Simulation summary

1. Fe2HfF8 (I-42m): r2SCAN+rVV10 atomic volume 11.6 Å³ per atom
2. Au5Zn4Ge (P4/mmm), (110) surface, 4.5 Å film: PBEsol (remark: doubtful) N(E) within ~0.2 eV of E_F 0.302 states/eV per atom
3. Ti2Pt6Cu3Ag (Cm): rVV10 (remark: doubtful: it includes the strain energy of another functional's geometry) mixing energy relative to TiPt3Ag2 and TiPt3Cu2 in the Cmmm structure 15.39 meV per atom
4. CsKPdH4 (I-4m2), (100) surface plane, t_film = 15.2 Å: SCAN+rVV10 EA 1.82 eV